Computed values

When an O atom (bonded to 2 Ga and 2 Zn; 2.60 Å from the defect) at an O vacancy holding one H (charge -1; as H on metal; the missing O was bonded to 2 Ga and 1 Zn; nearest metals Zn at 1.8 Å, Ga at 1.9 Å, Ga at 2.1 Å, Zn at 2.7 Å and Ga at 3.4 Å) in amorphous Ga-Zn-O with Ga:Zn = 1:2 is calculated with LAK on r2SCAN geometries (remark: such values missed their lab check; a learned potential made the glass; metals trap two of the electrons, and in HSE06 such forms are almost never as stable as charge +1), the ¹⁷O quadrupole coupling constant (C_Q) is 2.66 MHz.
We ran HSE06 on r2SCAN geometries on an O atom (bonded to 3 Ga; 2.09 Å from the defect) at interstitial H (charge -1; as a hydroxyl; nearest metals Ga at 2.4 Å, In at 2.8 Å, Ga at 2.9 Å, Ga at 3.1 Å and Ga at 3.4 Å) in amorphous In-Ga-O with In:Ga = 1:2 (remark: such values missed their lab check; a learned potential made the glass; metals trap two of the electrons, and in HSE06 such forms are almost never as stable as charge +1) and found that its ¹⁷O quadrupole coupling constant (C_Q) is 4.39 MHz.
When an O atom (bonded to 2 Ga and 1 Zn at 1.84 to 2.00 Å) in amorphous phase of In-Ga-Zn-O with 2:1:3 cation stoichiometry (quenched structure 6, no defects) is calculated with HSE06 on r2SCAN geometries (remark: such values missed their lab check; a learned potential made the glass), the ¹⁷O quadrupole coupling constant (C_Q) is 4.15 MHz.
When an O atom (neighbours Ga at 1.81 Å (which has 4 O), Zn at 1.93 Å (4 O), Zn at 1.98 Å (5 O); 3.11 Å from the defect) at an O vacancy holding one H (charge -1; as H on metal; the missing O was bonded to 2 Ga and 1 Zn; nearest metals Zn at 1.7 Å, Ga at 1.9 Å, Zn at 2.5 Å, Zn at 3.0 Å and Ga at 3.1 Å) in amorphous Ga-Zn oxide (Ga:Zn = 1:1) is calculated with LAK on r2SCAN geometries (remark: such values missed their lab check; a learned potential made the glass; metals trap two of the electrons; includes a lasting rearrangement of the glass), the ¹⁷O quadrupole coupling constant (C_Q) is 3.88 MHz and the η_Q is 0.49.
We ran r²SCAN on an O atom (bonded to 3 Ga; 4.00 Å from the defect) at an O vacancy (charge +2; the missing O was bonded to 3 Ga; nearest metals Ga at 1.7 Å, Ga at 2.1 Å, Ga at 2.8 Å, Ga at 3.1 Å and Ga at 3.6 Å) in amorphous-phase Ga2O3 (remark: such values missed their lab check; a learned potential made the glass; includes a lasting rearrangement of the glass) and found that its ¹⁷O quadrupole coupling constant (C_Q) is 5.76 MHz and its η_Q is 0.42.
We ran LAK on r2SCAN geometries on an O atom (bonded to 2 In and 2 Zn; 2.69 Å from the defect) at interstitial H (charge -1; as H on metal; nearest metals Zn at 1.6 Å, In at 2.0 Å, Zn at 2.4 Å, Zn at 2.7 Å and Zn at 3.1 Å) in amorphous In-Zn-O with In:Zn = 1:1 (remark: such values missed their lab check; a learned potential made the glass; usually not the lowest form at this charge; includes a lasting rearrangement of the glass) and found that its ¹⁷O quadrupole coupling constant (C_Q) is 0.67 MHz.
We ran LAK on r2SCAN geometries on an O atom (bonded to 3 In; 2.44 Å from the defect) at an O vacancy (charge +2; the missing O was bonded to 3 In; nearest metals In at 2.1 Å, In at 2.2 Å, In at 2.4 Å, In at 2.8 Å and In at 3.3 Å) in amorphous-phase In2O3 (remark: such values missed their lab check; a learned potential made the glass) and found that its ¹⁷O quadrupole coupling constant (C_Q) is 5.30 MHz.
When an O atom (bonded to 3 In and 1 Zn; 3.07 Å from the defect) at an O vacancy (charge +2; the missing O was bonded to 2 In and 1 Zn; nearest metals In at 2.2 Å, In at 2.3 Å, Zn at 2.5 Å, Zn at 2.9 Å and Ga at 3.5 Å) in amorphous phase of In-Ga-Zn-O with 2:1:2 cation stoichiometry is calculated with HSE06 on r2SCAN geometries (remark: such values missed their lab check; a learned potential made the glass), the ¹⁷O quadrupole coupling constant (C_Q) is -1.02 MHz.